First-principles data

We ran GGA-PBEsol on KLaTi2O6 (Amm2) and found that its longest O–neighbour distance in the first coordination sphere is 2.001 Å.
When trigonal CaMg2AsBi (P3m1) is calculated with GGA-PBE, the atomic volume is 27 Å³/atom.